First-principles data

The (10-11) surface of TaNiSi in R-3m (13.2 Å film) was studied in DFT-HSE06 (remark: doubtful: it includes the strain energy of another functional's geometry), where its γ_surf equals 2.40 J m⁻².
Within DFT-HSE06, I_Se (site 3 of 7) in Mg2Cd4HgSe7 in R3m (1 in 28) is found to have a calculated maximum gap around the Fermi energy of 1.337 eV and a calculated E_LUMO − E_HOMO of 0.000 eV.
Within DFT (LDA), neutral v_Ba in BaClBr in Pnma (24-atom cell) (remark: doubtful) is found to have a calculated maximum gap around the Fermi energy of 2.059 eV.
Neutral C_i in Au7AgGa2Sb2 in I4/mmm (24-atom cell, from the pure elements) was studied in DFT-r2SCAN, where its defect formation enthalpy ΔH_f equals 3.04 eV.
The (1 0 0) facet of RbAgInCl6 in C2 (6.9 Å film) was studied in DFT-PBEsol, where its work function equals 6.62 eV.
ScAgGa in Immm was studied in DFT-PBEsol (remark: without LO-TO splitting), where its highest Γ-point phonon frequency equals 253 1/cm.
The (0 0 1) facet of Sr2NF (strontium nitride fluoride) in Fd-3m (7.9 Å film) was studied in vdW-DF2, where its IP equals 3.00 eV.
ZrSn4S10 in C2/m was studied in r2SCAN+D3(BJ), where its harmonic average of the effective mass of holes over crystal directions equals 0.680 m₀.
The (11-20) surface of ZnAl4As4Se in R3m (4.0 Å film) was studied in DFT-r2SCAN, where its IP equals 5.89 eV.
Br_Cl in Cs2SeF2Cl4 in I4/mmm (1 in 16) was studied in DFT-HSE06, where its unit-cell edge length a equals 7.314 Å, its c-axis length equals 10.36 Å, its average distance from the dopant site to its nearest neighbor equals 2.583 Å and its atomic volume change ΔΩ/Ω_0 equals 0.861 %.
Within DFT-HSE06, CdNb2O6 in C2/m is found to have a calculated band-gap energy of 4.89 eV.
Within DFT-r2SCAN, Pb substituting for Al in InAlB4N6 in P3m1 (1 in 4) is found to have a ΔE_sub of 9.75 eV.